Computed values

With PET-OMat-S (machine-learned potential), we obtain for Sr2Rh2Ni in #71 a formation enthalpy of -0.16 eV atom⁻¹.
Calculations on BaCo2Si in Pmmn with GGA-PBEsol yield a formation enthalpy of -0.23 eV atom⁻¹.